formula  system  method  remark  shortest O–La bond [Å]  maximum O–La bond length [Å]  length of the O-Ti bond to the adsorbed species [Å]
hydroxylated hexagonal La2O3(0001) (10.0 OH/nm²)  surface O atom (bonded to 2 La, and to Ti of the adsorbate; 0.1 Å below the adsorbate-free surface's top heavy atom) beside the adsorbed product of the step O-Ti(NMe2)3* + H2O → O-Ti(NMe2)2(OH)* + HNMe2 (earlier: Ti(NMe2)4 binds at O-H and loses NMe2 as HNMe2), coverage 0.83 per nm²  r2SCAN+rVV10  one of several forms of this termination; the surface is metastable, as it has a lower form; the product may have lower forms  2.51  2.60  1.77